First-principles data

1. RuAl(110)/Pca2_1-Hf0.5Zr0.5O2(001)/RuAl(110) heterostructure under short-circuit boundary conditions, N = 8 cation planes, ordered alloy, CsCl-type RuAl electrodes strained to the film, abrupt, single domain, P zero in cubic fluorite, 1/2 extra F per outermost cation at the top interface, P pointing toward the bottom interface: PBEsol with a finer k-mesh on r2SCAN+rVV10 geometries (remark: not checked against measurements; includes any change in the interface's reconstruction) energy change from the stoichiometric interface (relative to F2 at 0 K, uncorrected) -3.39 eV per F added
2. CH3OH* → CH3O* + H* on EtCp-precovered Ir(211) (1.6 EtCp/nm²), surface cell area 1.82 nm²: RPBE//rev-vdW-DF2 (remark: the clean surface's cell may differ in width) ΔEa,app (covered − clean), with gas-phase reference states 0.05 eV